Calculated properties

Q: What does HSE give for the Be_Si defect in 4H-carborundum in P6₃mc, hexagonal (remark: another spin is within 0.1 eV)?
A: The magnetic moment (q = 0) is 2 μB.

Q: What does HSE give for the (Ca_Ga–Mn_Ga) defect complex in gallium mononitride?
A: The magnetic moment (q = +1) is 2 μB, the magnetic moment (q = 0) is 3 μB, the magnetic moment (q = -1) is 4 μB and the magnetic moment (q = -2) is 5 μB.

Task: estimate the HSE result for the (Sn_Si–Crᵢ) defect complex in elemental silicon.
Answer: magnetic moment (q = +1) 5 μB

Q: What does HSE give for Al on Hf's site next to F on O's site in HfO2 in Pca21 (remark: the host may rearrange around Al_Hf–F_O(+2))?
A: The magnetic moment (q = +2) is 2 μB.

Q: What does HSE give for the (Hf_Al–Zr_Al) defect complex in alpha-aluminum(III) oxide (remark: some electrons of Hf_Al–Zr_Al(-3) may be the host's own)?
A: The magnetic moment (q = -3) is 1 μB.

Task: estimate the HSE result for Ga on Zr's site next to Hf on Zr's site in monoclinic ZrO2 in P21/c (remark: the host may rearrange around Ga_Zr–Hf_Zr(+2); another spin is within 0.1 eV).
Answer: magnetic moment (q = +2) 3 μB

Q: What does HSE give for the (La_Hf–Mg_Hf) defect complex in monoclinic ordered Hf₀.₅Zr₀.₅O₂ in Pc, monoclinic (an ordered alloy)?
A: The magnetic moment (q = 0) is 1 μB, the magnetic moment (q = -1) is 0 μB and the magnetic moment (q = -3) is 0 μB.

Task: estimate the HSE result for the (Be_Al–Sc_Al) defect complex in aluminium nitride.
Answer: magnetic moment (q = +1) 2 μB, magnetic moment (q = 0) 1 μB and magnetic moment (q = -1) 0 μB